Ba₆RuPtPd₈Au₈ (#3)
functional: GGA-PBEsol
mean atomic volume: 20.7 Å3/atom

gallium aluminum arsenide (GaAl₃As₄) (#8), neutral arsenic-site vacancy (site 3 of 8), simulation box of 32 atoms
functional: r²SCAN
average outward breathing displacement of the defect's nearest neighbours: -0.157 Å
largest host-atom relaxation distance: 0.568 Å

In2Al2AsSb3 (Cm), Ge substituting for As (next to 3 Al and 1 In), 1 in 6
functional: r²SCAN
cell parameter a: 7.613 Å
b lattice parameter: 4.396 Å
unit-cell edge length c: 29.22 Å
doped-site bond distance d_avg, averaged over the 4 nearest neighbours: 2.580 Å
relative change in volume per atom: -0.286 %

hexagonal boron nitride
functional: rVV10
calculated largest energy gap near the Fermi level: 4.151 eV
calculated gap between the highest occupied and lowest unoccupied levels: 4.151 eV
measured: band gap = 5.9 eV (hexagonal)

CoCu5Al (R3m)
functional: EAM (force field)
Hill shear modulus: 31.14 GPa
Hill-averaged Young's modulus: 84.47 GPa
second-order elastic constant C11: 154.6 GPa
second-order elastic constant C12: 75.07 GPa
second-order elastic constant C13: 57.69 GPa
second-order elastic constant C33: 194.1 GPa

alpha-MoB2 (P6/mmm), Ta substituting for Mo, 1 in 8
functional: GGA-PBEsol
D(E) averaged from about 0.4 eV below to about 0.4 eV above EF: 0.470 states/eV per atom

NbW₂Mo₄ intermetallic (#107), (100) slab, 7.9 Å thick
functional: r2SCAN+SOC
D(E) averaged from about 0.2 eV below to about 0.2 eV above EF: 1.008 states/eV per atom

Hf₃Ti₂In₃ intermetallic (#193), (112̄0) slab, 8.2 Å thick
functional: r2SCAN+SOC
D(E) averaged from about 0.2 eV below to about 0.2 eV above EF: 1.372 states/eV per atom

Cd3Zn3STe5 (P1), neutral Cd vacancy (site 1 of 3), 24-atom cell, from the pure elements
functional: MACE-MPA-0 (machine-learned potential)
ΔEf: 1.93 eV

Ti₂Co₃Al₂ intermetallic (#160), (112̄0) slab, 5.5 Å thick
functional: GGA-PBEsol
electron spin polarization in an energy window around EF: -9.22 %
maximum site-projected spin moment: 1.025 Bohr magnetons

barium cobalt sulfide (BaCo₂S₃) (#63)
functional: r²SCAN
D(E) averaged from about 0.4 eV below to about 0.4 eV above EF: 0.491 states/eV per atom
electron spin polarization in an energy window around EF: -54.38 %
maximum site-projected spin moment: 2.304 Bohr magnetons

Cu2ZnSnSeTe3 (Cm), (010) surface, 8.5 Å film
functional: r²SCAN
⟨dNN⟩: 2.529 Å
geometric slab thickness excluding atomic radii: 7.088 Å
shortest interatomic contact: 2.394 Å

tin germanide (Sn₃Ge₂) (#8), substitutional indium on the tin site (site 6 of 6), sublattice concentration 1/18
functional: r²SCAN
D(E) averaged from about 0.4 eV below to about 0.4 eV above EF: 0.426 states/eV per atom

titanium tungsten phosphide (TiWP₂) (#164), neutral titanium interstitial, 36-atom supercell, elemental reference states
functional: GGA-PBEsol
ΔEf: 3.77 eV

cadmium zinc sulfide (Cd₃ZnS₄) (#156), neutral cadmium-site vacancy (site 1 of 6), 48-atom supercell, elemental reference states
functional: HSE
remark: doubtful: it includes the strain energy of another functional's geometry
ΔEf: 5.11 eV

Hf₄Ti₂SiGe₃ (#38)
functional: GGA-PBEsol
mean atomic volume: 17.3 Å3/atom

tantalum niobium vanadium oxide (TaNbV₂O₆) (#146), substitutional tungsten on the tantalum site, sublattice concentration 1/4
functional: GGA-PBEsol
maximum site-projected spin moment: 1.661 Bohr magnetons

Co₂Zn₂Ga intermetallic (#127)
functional: PET-OMat-S (machine-learned potential)
mean atomic volume: 13.5 Å3/atom

Ti5P3 (P63/mcm)
functional: r2SCAN-L
D(E) averaged from about 0.4 eV below to about 0.4 eV above EF: 0.847 states/eV per atom

Hf3Si (Pm-3m), (111) surface, 12.2 Å film
functional: GGA-PBEsol
surface energy γ: 1.78 J/m2

In2AlAs3 (C2)
functional: HSE
mean atomic volume: 26.5 Å3/atom

indium hafnium selenide (In₂HfSe₃) (#11), 2D form, 1L
functional: LDA
electron affinity: 3.92 eV

potassium sodium gallium arsenide (K₂NaGaAs₂), (010)-oriented slab, ~7 Å thick
functional: vdW-DF-cx
calculated band gap: 1.08 eV

Nb₄Pt intermetallic (#12), (110) slab, 13.0 Å thick
functional: r²SCAN
D(E) averaged from about 0.2 eV below to about 0.2 eV above EF: 0.920 states/eV per atom